| Crystal | Symmetry | Case | Functional | Remark | Carbon-13 contact hyperfine coupling [MHz] | ¹³C anisotropic hyperfine parameter b (A∥ = a + 2b) [MHz] |
|---|---|---|---|---|---|---|
| 4H-SiC | P63mc | F_C-v_Si pair, 4H polytype, charge +1, spin 1, on the hexagonal site of Si and the quasi-cubic site of C, about Cs symmetry, nucleus: C with 4 Si at 1.88 to 1.90 Å, 2.98 Å from the atom with the most spin, mean of 4 alike | r2SCAN on HSE06 geometries | in a test radical the isotropic part was over 25% off the all-electron value | 7.54 | 1.69 |